DFT results

an isolated pair of neutral Br and Sn atoms, lowest electronic state found, spin-unrestricted by scalar-relativistic r2SCAN → expectation value of the S² operator with the atoms 0.7 Å apart 3.76, expectation value of the S² operator with the atoms 0.8 Å apart 0.77, expectation value of the S² operator with the atoms 0.9 Å apart 0.76, expectation value of the S² operator with the atoms 1 Å apart 0.76, expectation value of the S² operator with the atoms 1.1 Å apart 0.76, expectation value of the S² operator with the atoms 1.2 Å apart 0.76